First-principles data

Bi(H3SiO4)2(H2O)3⁺ (aq), roughly square pyramidal, singlet, ligand bound by 2 O, protonated at O ×6; ligand, in any protonation state: silicate; ωB97M-V/SMD//B3LYP-D4 with no outer waters; smallest Wiberg bond order of the Bi–O bonds to the ligand: 0.57; highest Bi–O Wiberg bond index to the ligand: 0.60; lowest Bi–OH2 Wiberg bond index: 0.16; largest Wiberg index between bismuth and any aqua ligand: 0.27